Calculated properties

With PBEsol on r2SCAN+rVV10 geometries, we obtain for La-substituted rutile TiO2 with interstitial hydrogen (16-f.u. supercell, 1 La_Ti, 1 H_i) (lowest arrangement found, stress-free, space group P1, the ideal rutile cell's axes a ≤ b) (remark: this method missed its lab check; the rutile cell is partly reconstructed; the rutile cell can't hold a distortion that may lower it) an ε_∞ along a of 6.82, an ε_∞ along b of 6.81 and an ε_∞ along c of 7.93.
Calculations on the reaction Ru(EtCp)(NC4H4) → Ru(EtCp)* + NC4H4* (Ru(EtCp)(NC4H4) = (ethylcyclopentadienyl)(pyrrolyl)ruthenium) at a full inhibitor layer of (dimethylamino)trimethylsilane (bound by SiMe3(NMe2) → SiC5H14N* + ½ H2; 1.9 per nm²) on bare Ru(0001) surface (1.57 nm² cell, gas at 10 Pa) with transition-state theory on rev-vdW-DF2//r2SCAN+rVV10 (remark: not checked against measurements; from a constrained structure, not a true saddle; the inhibitors move aside, over an unknown barrier; the top may be a constrained point on the way into the layer; with estimated vibrations) yield a log k (base 10, k in s⁻¹) for the surface reaction from the adsorbed state at 250 °C of 8.2.
With B2GP-PLYP-D3(BJ)//ωB97X-D3(BJ), we obtain for the gas-phase dissociative ionization e⁻ + HfEt(NMe2)2 → HfEt(NMe2)⁺ (rearranged) + NMe2 + 2 e⁻ (remark: not checked against measurements) a thermodynamic threshold energy at 0 K of 9.73 eV.
Calculations on an In dangling bond (backed by two As and one O) near the interface of HfO2 on In-terminated InAs(001) (0.3 Å into the InAs from interface 1, the upper cation-terminated (001) face of InAs against HfO2, total charge 0, reaction: In• + HF → In-F + H) with HISS (remark: one path at one site in one model; the start was held apart, and is no minimum; the released atom ends up bonded, not free; the path dips below its start; not checked against measurements) yield an E_IS − E(DB⁰) − E(HF, gas) of 0.00 eV.
With PBEsol, we obtain for Y-Ta co-doped m-ZrO2 (P21/c), 6.25 cat% Y and 6.25 cat% Ta (stress-free, one quasi-random Zr28Y2Ta2O64 cell) (remark: not checked against measurements) a mean electronic dielectric constant of 5.29.
With RPBE//r2SCAN+rVV10, we obtain for the etch step (*Cl)2(*N)AlCl → the surface without it + AlCl3(g) (AlCl3 leaving; once the site has reacted with 3 Cl2) on AlN(10-10) at zero adsorbate coverage (0.93 nm² cell) (remark: not checked against measurements) a ΔE to the separated products of 1.08 eV.
With rev-vdW-DF2, we obtain for an ordered monolayer of the amine C8H19N (R-NH2 → RNH2*, R = octyl) on bare Co(0001) (3.81 molecules per nm², 1 per cell) a number of gauche defects in the tails of 0 per cell, an average number of bonds formed with the substrate of 1 per molecule and a distance from the adsorbed molecule's N to the surface Co it is bonded to of 2.12 Å.
With HSE06, we obtain for Ru(Zn) in wurtzite zinc oxide in P6_3mc (in its lowest form at each charge) (remark: it may have changed its form; not checked against measurements) a strain-induced shift in formation energy under -2% in-plane biaxial strain on (001), charge state q = 0 of 73 meV.
With r2SCAN, we obtain for an H-occupied O vacancy in amorphous In-Zn oxide with In:Zn = 1:1 (charge +1, with H bonded to Zn at 1.65 Å, In at 1.97 Å, and 2.69 Å from the nearest O) (remark: a learned potential made the glass; this method's wavenumbers just missed their lab check) a highest harmonic vibrational frequency of H of 1495 cm^-1 and a Bader charge on H of -0.46 e.
Calculations on the gas-phase dissociation SnEtCl3⁻ → SnCl3⁻ + C2H5 with ωB97M-V//ωB97X-D3(BJ) (remark: not checked against measurements) yield a dissociation energy at 0 K of 0.43 eV.
With HSE06, we obtain for zirconium diarsenide (ZrAs2) in Pnma (r2SCAN structure, axes b < a < c) a ρ₀λ product along a (constant mean free path approximation) of 52.3 ×10⁻¹⁶ Ω m², a ρ₀λ product along b (constant mean free path approximation) of 87.6 ×10⁻¹⁶ Ω m², a c-axis ρ₀λ figure of merit in the constant-mean-free-path approximation of 167 ×10⁻¹⁶ Ω m² and a constant-mean-free-path ρλ (harmonic mean over the three principal axes) of 82.2 ×10⁻¹⁶ Ω m².
Calculations on adsorbed H2O on the Si-terminated (111) surface of CoSi2 at a preadsorbed Si coverage of 16.1 atoms nm⁻² (1.12 nm² cell) with RPBE//rev-vdW-DF2 (remark: the same calculation in rev-vdW-DF2 missed its lab check on clean surfaces; it binds differently on the clean surface) yield an E_ads − E_ads(clean surface), positive if weaker of 0.07 eV.